S replacing a dangling-bond N atom whose back-bonds go to two Al and one Ga, near an interface of SiO2 on polar Al0.25Ga0.75N, 1.0 Å into the Al0.25Ga0.75N from interface 2, the N face, (000-1), of Al0.25Ga0.75N against SiO2 | HISS (remark: one site in one model; not checked against measurements) | passivation reaction energy (negative if exothermic) exchanging atoms with orthorhombic S8 and N2 molecules (Fermi level at mid-gap of Al0.25Ga0.75N) -1.17 eV